Crystal, System, Theory, Remark, Result
adsorbate-free RuO₂(110), "etch step CCl4(g) → CCl3 (on 1 Ru) + Cl (on 1 Ru), where the CCl3 is held only through its Cl, with no bond from its C to the surface (CCl4 breaking its C-Cl bond), 1.18 nm^2 surface supercell", rev-vdW-DF2//r²SCAN+rVV10, not checked against measurements; a far lower form of the product probably exists; its electronic state is in doubt; r2SCAN+rVV10's magnetism here may be an artefact, reaction energy from the separated reactants to the product -0.76 eV
zinc-blende gallium(III) arsenide, "(Te_As–Ga_As) defect complex, charge 0, spin 1/2, about Cs symmetry, nucleus: Te with 4 Ga at 2.67 to 2.77 Å, part of the defect, 3.94 Å from the atom with the most spin", DD-PBE0 on HSE06 geometries, -, Voronoi atomic spin population ρ 0.045 electrons
hexagonal lanthanum(III) oxide, "vacancy-assisted diffusion of substitutional Sc on La sites, path: the lowest for long-range travel within one plane, charge -3", hybrid DFT (HSE06), a rival form or path lies close; not checked against measurements, "lowest principal value of the elastic dipole difference, saddle point minus orientation-averaged ground state (positive = expansive) -2.8 eV; middle eigenvalue of ΔP = P_saddle − ⟨P_ground state⟩, with ⟨ ⟩ the average over orientations (positive for lattice expansion) 2.4 eV; max. principal value of the migration dipole tensor, transition state minus orientational average of the ground state (> 0 for expansion) 20.3 eV"
amorphous gallium zinc oxide with an atomic Ga:Zn ratio of 1:1, "O atom (bonded to 3 Ga; 2.96 Å from the defect) at an O vacancy (charge 0; the missing O was bonded to 1 Ga and 2 Zn; nearest metals Ga at 1.5 Å, Zn at 1.6 Å, Zn at 1.7 Å, Zn at 3.5 Å and Zn at 3.6 Å)", HSE06 on r²SCAN geometries, such values missed their lab check; a learned potential made the glass, NQCC C_Q for ¹⁷O 5.84 MHz
second intermediate in the aqueous oxidation of the Si-Si bond of Si(SiH3)3-SiH3 (a cluster model of silicon) by H2O2 with HF, "3 further explicit waters, etchant at 1 mol/L, its parts already together, multistep oxidation; at this point: with the bond broken and nothing in its place", B3LYP-D4/C-PCM, -, Si–Si(leaving group) distance 3.364 Å
a free-standing (010) film of 6 cation layers cut from antipolar orthorhombic (Pbca) ZrO2, "indexed on a 10.1 × 5.3 × 5.1 Å cell, with 2 HF taken up on each face per 51 Å² cell", LDA on r²SCAN+rVV10 geometries, not checked against measurements, "surface energy γ (mean of both faces, relative to the crystal and free HF at 0 K) 0.10 J/m^2; E − E_ref (ref.: bulk monoclinic P21/c with isolated HF at 0 K) 54.3 meV per cation; total energy of the corresponding bulk phase relative to the bulk m-phase (P21/c) 26.4 meV per cation"
reaction Ni(acac)2(g) + SiH3CH3(g) → NiSi(s) + 2 Hacac(g) + 1/5 CH2CCHCCH(g) + 8/5 H2(g), "Hacac: acetylacetone (enol), acac: acetylacetonate", RPBE//rev-vdW-DF2, "this method missed its lab check, putting depositions too far uphill", reaction energy from total electronic energies 0.05 eV; reaction free energy at 200 °C with each gas at 1 bar -1.29 eV; reaction free energy at 300 °C with each gas at 1 bar -1.54 eV; reaction free energy at 400 °C with each gas at 1 bar -1.78 eV
"INT3, cleavage of Si-O by the F⁻ ion in water, cluster SiF₃-OSi(OH)₃ (model of SiO₂)", "4 further explicit waters, etchant at 1 mol/L, associative path; at this point: adduct", B3LYP-D4/C-PCM, -, length of the Si–O bond to the leaving group 1.811 Å